Computed values

- phosphorus (Cmce), neutral phosphorus self-interstitial, 24-atom cell, μi = μi(pure element): PBE+D3(BJ) formation energy E_f 2.15 eV